{"compound": "zinc-blende-type GaN alloyed with Fe at a cation fraction of 8.33%", "system": "no applied stress, one SQS realization with cell contents Ga44Fe4N48", "method": "DFT-PBEsol", "remark": "not checked against measurements; an electronic state is unsure", "lattice parameter a [angstrom]": 4.500}
{"compound": "rock salt AlN with Ga on 16.7% of the cation sites and Y on 16.7% of the cation sites", "system": "stress-free, one quasi-random Al32Ga8Y8N48 cell", "method": "DFT-r2SCAN", "remark": "not checked against measurements", "lattice parameter a [angstrom]": 4.259}
{"compound": "CdSe", "space_group": "F-43m", "method": "DFT-r2SCAN", "lattice parameter a [angstrom]": 6.130, "lab value": "a = 6.04 Å (zincblende)"}
{"compound": "polar o-HfO2 co-doped on the cation sublattice with Ba (3.12%) and Mo (3.12%)", "system": "no applied stress, one SQS realization with cell contents Hf30BaMoO64", "method": "DFT-r2SCAN", "remark": "not checked against measurements", "lattice parameter a [angstrom]": 5.280, "b [angstrom]": 5.056, "lattice parameter c [angstrom]": 5.089}